Simulation summary

* zinc metasilicate (ZnSiO3) [R3c]: SevenNet-0 (machine-learned potential) ΔEf -2.0 eV/atom [expt.: ZnSiO3 (phase not stated): formation enthalpy = -294.6 kcal/mol (298 K)]
* CdHgTe2 [P4/nmm], 2 + 2 superlattice: PET-OMat-S (machine-learned potential) cell volume per atom 29 Å³ per atom
* HfZrCS [P-6m2]: hybrid DFT (HSE06) calculated band gap 0.0 eV
* Mg2Cd2CoCu3 [P4mm], 1 + 1 superlattice: PBEsol+DMFT calculated band gap 0.0 eV
* SnGeS4 [P2221], 2 + 2 superlattice: DFT (r2SCAN) bulk elastic modulus 20 GPa
* VFe2Si [F-43m]: DFT (LDA) net magnetization 0.7 μB per atom
* ordered ZrSi0.5Ge0.5 [Pmc2_1], 1/1 superlattice: DFT (r2SCAN) density of states within about 0.4 eV of the Fermi energy 0.284 states/eV per atom
* AgCuAuI4 [I-4]: DFT-PBEsol cell volume per atom 32 Å³ per atom